First-principles data

- beta-Sn-type InSb: PBEsol electronic DOS in a window of about ±0.2 eV centered on the Fermi energy 0.406 states/eV per atom, Fermi velocity averaged over the Fermi surface 12.09 10⁵ m/s